With r2SCAN+D4, we obtain for silicon diiodide (#164) a mean electron effective mass of 0.35 m_e.
With DFT (r2SCAN), we obtain for Th2Ac (#164) a net magnetic moment of 0.00 μB/atom.
When ZrC (Fm-3m) is measured, the linear thermal expansion coefficient is 6.93 10⁻⁶/K (293 to 1273 K, push-rod dilatometry). Calculations on cubic zirconium carbide with r2SCAN, quasi-harmonic to first order yield a mean linear thermal expansion at 300 K by r2SCAN of 5.8 10⁻⁶/K, a mean linear thermal expansion from 300 to 1000 K by r2SCAN of 6.9 10⁻⁶/K and a mean Grüneisen parameter at 300 K by r2SCAN of 1.65.
With vdW-DF3-opt2, we obtain for CsNaAu2Te2 (Ibam) a density of 6.34 g/cm³ and an energy above competing phases of 44 meV/atom.
With r2SCAN, from the optical spectrum, we obtain for Bi3Pt3Li4 (#44) (wavelength: 633, thickness: 10) a plasma energy of the free electrons of 5.05 eV.
Calculations on CaNiF6 (Fm-3m) (temperature: 300) with PET-OMat, anharmonic (SCPH), static frequency at 300 K (on a structure that the potential relaxed and DFT didn't) yield a static frequency of the lowest optical mode at Γ at 300 K by SCPH in a learned potential of -37 cm⁻¹.
Calculations on ordered W0.5Mo0.5O3 (#4) with r2SCAN+rVV10 yield a density of 6.15 g/cm³, an energy above competing phases of 0 meV/atom and a cohesive energy of 6.15 eV/atom.
Calculations on Ga2Cu2Sr (#139) with DFT (r2SCAN) yield a formation energy of -0.27 eV/atom.
Calculations on Cd5Au2Ti2 (#139) with DFT (PBE) yield a density of 9.66 g/cm³, an energy above competing phases of 4 meV/atom, a cohesive energy of 2.46 eV/atom and a states at Fermi level of 0.36 per eV per atom.
With DFT (r2SCAN), we obtain for In9Ho (#65) a density of 7.84 g/cm³ and a states at Fermi level of 0.37 per eV per atom.
With r2SCAN+rVV10, we obtain for sodium hexafluorophosphate (#182) a lowest optical vibration at Γ of -21 cm⁻¹ and a highest vibration at Γ, with the longitudinal shift of 910 cm⁻¹.
Calculations on RhLiCs2Br6 (#164) with r2SCAN+rVV10 yield a net magnetic moment of 0.00 μB/atom.